Computed values

With r²SCAN, we obtain for an O atom (bonded to 2 Ga and 1 Zn; 4.00 Å from the defect) at interstitial H (charge -1; as H on metal; nearest metals Zn at 1.6 Å, Ga at 1.7 Å, Ga at 3.1 Å, Zn at 3.2 Å and Zn at 3.4 Å) in amorphous Ga-Zn oxide (Ga:Zn = 1:5) (remark: such values missed their lab check; a learned potential made the glass; usually not the lowest form at this charge) a quadrupole coupling C_Q of ¹⁷O of 5.43 MHz and a field-gradient asymmetry η of 0.81.

Calculations on a single Mo adatom at an A step (with a square microfacet) of Re(0001) with r2SCAN+rVV10 (remark: this method missed its lab check on metal adatoms) yield an adsorption energy at the step's foot, from the free atom (negative if bound) of -6.020 eV.

With r2SCAN+rVV10, we obtain for SrTiO3(001) (tetragonal, SrO-terminated), bare before adsorption of 2.5 HF per nm² (cell area 1.21 nm²) (remark: from a provisional projection) a mean ICOHP of the intact back bonds to O before the modification (surface Sr bonded to 1 F of the added atoms) of -0.63 eV and a mean ICOHP of the intact back bonds to O after the modification (surface Sr bonded to 1 F of the added atoms) of -0.56 eV.

Calculations on the rearranged configuration of Cl initially on the Ir site in Al3Ir (#194) with PBEsol + defect scattering theory (remark: not checked against measurements; the lattice has imaginary phonons in one or more functionals; may not be converged with the cell's size; a host atom left its site as it relaxed; may depend on the cell's size) yield a residual resistivity in the dilute limit (averaged over directions) of 130 μΩ cm per at.%.

Calculations on one H2 molecule in Y2Si2O7 in the amorphous state (at the minimum-energy site of one simulation cell, centre 2.57 Å from the closest atom of the guest-free glass, closest contact H···O = 2.24 Å) with rev-vdW-DF2 on r2SCAN+rVV10 geometries (remark: not checked against measurements; a learned potential made the glass) yield a solution energy (from the free gas, negative if bound) of -0.05 eV.

With DD-RSH-CAM, we obtain for N in an interstitial position in stibnite antimony trisulfide (#62) (remark: a lower state may be missing; this method missed its lab check) a transition level above valence band (+3/-1) of 0.57 eV, a transition level below conduction band (+3/-1) of 1.24 eV, a transition level above valence band (-1/-3) of 1.34 eV and a transition level below conduction band (-1/-3) of 0.47 eV.

With RPBE//rev-vdW-DF2, we obtain for Ru(hfac)2(CO)2 adsorbed on Ru(0001) precovered with 3.8 CO per nm² (1.59 nm² cell, hfac: hexafluoroacetylacetonate) (remark: the same calculation in rev-vdW-DF2 missed its lab check on clean surfaces) an adsorption energy (negative if bound) of 1.57 eV and a change in adsorption energy from the clean surface (positive if weaker) of 0.54 eV.

With optB88-vdW on rev-vdW-DF2 geometries, we obtain for an ordered monolayer of the carboxylic acid C12H25NO2 (R-COOH → RCOO* + ½ H2, R = 11-aminoundecyl) on clean Ir(111) (surface density 3.93 molecules per nm², 1 in each cell) (remark: this kind of calculation missed its lab check; such changes were mostly too negative; noisy by about 0.05 eV) a change in work function on coating of -2.80 eV.

Calculations on a Zn atom (neighbours O at 1.92, 2.00, 2.01 and 2.05 Å; nearest metal Ga at 2.99 Å; 2.05 Å from the defect) at an O vacancy with one H 3.4 Å away (charge 0; as H on metal; the missing O was bonded to 1 Ga and 3 Zn; the metals nearest to the vacant site are Zn at 1.7 Å, Ga at 1.8 Å, Zn at 2.0 Å, In at 3.2 Å and Ga at 3.5 Å) in amorphous In-Ga-Zn oxide (In:Ga:Zn = 3:2:1) with r²SCAN (remark: not checked against measurements; a learned potential made the glass; the isotropic part lacks core polarization; this form is never the stable one in HSE06) yield an isotropic ⁶⁷Zn hyperfine coupling of -9.5 MHz, a principal ⁶⁷Zn hyperfine value (smallest in size) of -8.6 MHz, a principal ⁶⁷Zn hyperfine value (middle in size) of -9.0 MHz and a principal ⁶⁷Zn hyperfine value (largest in size) of -10.9 MHz.

Calculations on an adlayer of AlCl on the Al-terminated (110) surface of D0₂₃-type ZrAl3 (A = 1.47 nm²) with rev-vdW-DF2 yield a work function (5.4 per nm²) of 5.27 eV, a mean Bader charge per adsorbate (5.4 per nm²) of -0.21 e, a work function (6.8 per nm²) of 5.42 eV, a mean Bader charge per adsorbate (6.8 per nm²) of -0.19 e, a work function (8.2 per nm²) of 5.46 eV and a work function (9.5 per nm²) of 5.23 eV.

Calculations on initially clean rutile TiO2(110) with 5.2 adsorbed HBr molecules per nm² (cell area 1.15 nm²) with r2SCAN+rVV10 (remark: a rebuilt layer, which a real surface needn't reach; from a provisional projection; sensitive to the slab's thickness) yield a mean H-O ICOHP (added H bonded to 1 O) of -8.63 eV and a mean H-O bond order ICOBI (added H bonded to 1 O) of 0.68.

With TASK on r2SCAN+rVV10 geometries, we obtain for a shorted capacitor of polar (Pca21) Hf0.5Zr0.5O2 (001) between Ti-ended TiN(111) electrodes (10 cation planes thick, ordered alloy, rock-salt TiN strained to fit the film, abrupt single-domain model, polarization counted from cubic fluorite) (remark: the same calculation in HSE06 missed its lab check; the film became distorted at an interface) an electron barrier (interface that the polarization points toward) of 0.50 eV.

With harmonic transition-state theory on RPBE//rev-vdW-DF2, we obtain for the reaction CH3NC(CH3)NCH2* → CH3NC(CH3)N* + CH2* on Sc/Si-terminated ScSi(010) (axes c < a < b) a log10 of the forward rate constant in s⁻¹ (200 °C) of 0.7, a log10 of the forward rate constant in s⁻¹ (300 °C) of 3.0, a log10 of the forward rate constant in s⁻¹ (400 °C) of 4.7, a log10 of the backward rate constant in s⁻¹ (300 °C, per site at unit coverages) of -0.4 and a log10 of the reaction probability per collision from the gas (300 °C) of 0.0.

Calculations on Y/V co-doped tetragonal ZrO2 (P42/nmc) with 9.38% Y and 9.38% V on the cation sites (fully relaxed, single Zr26Y3V3O64 SQS) with HSE06 on r2SCAN+rVV10 geometries (remark: the same calculation in r2SCAN+rVV10 missed its lab check; the polar phase is strongly distorted) yield an energy relative to the polar Pca21 phase of -39.3 meV per formula unit.

Calculations on the reaction Ni(OCH3)* + F* → Ni vacancy + NiF(OCH3)(g) at a top Ni atom (originally bonded to 5 F) on NiF2(110) (1.20 nm² cell) with rev-vdW-DF2//r2SCAN+rVV10 (remark: not checked against measurements) yield a desorption energy of the etch product of 4.14 eV.

With r2SCAN with semicore states, we obtain for a Ga atom (bonded to 4 O at 1.81 to 1.89 Å) (the higher in coupling of 2 such) in amorphous Ga-Zn oxide (Ga:Zn = 1:1) (defect-free, quenched sample 5) (remark: such values missed their lab check; a learned potential made the glass) a quadrupole coupling C_Q of ⁷¹Ga of 12.2 MHz.

Calculations on gaseous BF(OH) (name: fluoro(hydroxo)boron) with G0W0@ωB97X-D3(BJ)//ωB97X-D3(BJ) (remark: not checked against measurements) yield a binding energy of occupied level 1 (counted from the highest, with levels of like energy grouped) of 9.4 eV, a binding energy of occupied level 2 (counted from the highest, with levels of like energy grouped) of 14.1 eV, a binding energy of occupied level 3 (counted from the highest, with levels of like energy grouped) of 15.4 eV, a binding energy of occupied level 4 (counted from the highest, with levels of like energy grouped) of 15.8 eV, a binding energy of occupied level 5 (counted from the highest, with levels of like energy grouped) of 16.2 eV and a binding energy of occupied level 6 (counted from the highest, with levels of like energy grouped) of 16.9 eV.

With HSE06 on r2SCAN geometries, we obtain for an O atom (neighbours Ga at 1.92 Å (which has 5 O), In at 2.13 Å (6 O), In at 2.20 Å (5 O); 3.28 Å from the defect) at an O vacancy holding one H (charge -1; as H on metal; the missing O was bonded to 2 In and 2 Ga; nearest metals In at 1.8 Å, Ga at 2.0 Å, In at 2.1 Å, Ga at 2.5 Å and Ga at 3.7 Å) in amorphous In-Ga oxide (In:Ga = 1:2) (remark: such values missed their lab check; a learned potential made the glass; metals trap two of the electrons, and in HSE06 such forms are almost never as stable as charge +1) a quadrupole coupling C_Q of ¹⁷O of 5.35 MHz and a field-gradient asymmetry η of 0.37.

With r²SCAN, we obtain for BP (F-43m) at 3.12% Si occupancy of the B site (1.3×10²¹ Si atoms per cm³) (periodic neutral impurities, r2SCAN lattice of the undoped host, spin-orbit coupling neglected) (remark: not checked against measurements) a number of free electrons per dopant of 1.

Calculations on a Cl atom (in Cl2OW; bonded to W, and to Al of the surface) of reacted WOCl4 (split into Cl2OW (on Al and O) and 2 × Cl (on Al)) on bare α-Al2O3(0001) (coverage 0.73 per nm²) with r2SCAN ΔSCF on r2SCAN+rVV10 geometries (remark: not checked against measurements; other products may be lower) yield a core-level Cl 2p3/2 binding-energy shift (relative to Cl bonded to W in gaseous WOCl4) of -1.00 eV, an initial-state part of the Cl 2p3/2 shift (relative to Cl bonded to W in gaseous WOCl4) of -0.53 eV and a final-state (screening) part of the Cl 2p3/2 shift (relative to Cl bonded to W in gaseous WOCl4) of -0.47 eV.

Calculations on a C atom (in C2H4; bonded to 2 H and C, and to 2 Ta of the surface; one of 2 alike) of the adsorbed product of the step Et* → CH2=CH2* + H* (earlier: Et is adsorbed alone) on bare Ta(110) (coverage 0.81 per nm²) with RPBE ΔSCF on r2SCAN+rVV10 geometries (remark: not checked against measurements; the product may have lower forms) yield a core-level C 1s binding-energy shift (relative to C bonded to 3 H and C in gaseous C2H6, after adding the adsorbate-free surface's work function) of -1.90 eV.

With r2SCAN with a full core hole, we obtain for an O atom (neighbours Ga at 1.84 Å (which has 4 O), Ga at 1.84 Å (4 O), Zn at 2.06 Å (4 O); 2.35 Å from the defect) at an O vacancy (charge +2; the missing O was bonded to 3 Ga and 1 Zn; nearest metals Zn at 2.3 Å, Ga at 2.4 Å, Ga at 2.5 Å, Ga at 2.6 Å and Ga at 3.2 Å) in amorphous Ga-Zn-O with Ga:Zn = 5:1 (remark: such values missed their lab check; a learned potential made the glass; includes a lasting rearrangement of the glass) a shift of the onset of the O K-edge absorption (relative to the same atom without the defect) of -0.16 eV and a shift of the centroid of the O K-edge absorption (relative to the same atom without the defect) of 0.02 eV.

With RPBE on r2SCAN geometries, we obtain for Ir incorporated on the Pd sublattice in palladium silicide (#189) (lowest-energy inequivalent site, rich limits bounded by the elemental phases or spontaneous vacancy formation, competing compounds not considered) (remark: not checked against measurements) a solution energy (Pd-rich, Ir from bulk Ir) of 0.24 eV and a solution energy (Si-rich, Ir from bulk Ir) of -0.76 eV.

Calculations on NH3* → NH2* + H* on acac-precovered Mo(321) (1.8 acac/nm²) (1.67 nm² cell, acac: acetylacetonate) with optB88-vdW//rev-vdW-DF2 (remark: not checked against measurements; the layer has a lower arrangement that the search missed) yield a reaction energy (each species adsorbed separately) of -1.26 eV.